DFT results

With PBEsol on HSE06 geometries, we obtain for cobalt at an interstitial site in gallium nitride GaN (charge +2, spin 3/2, about C3v symmetry, nucleus: Ga with 4 N at 1.93 to 2.00 Å, 4.03 Å from the atom with the most spin, mean of 3 alike) (remark: the isotropic part lacks core polarization) a gallium-69 contact hyperfine constant of 30.2 MHz and a dipolar hyperfine coupling T(⁶⁹Ga) (A∥ = A_iso + 2T) of 3.16 MHz.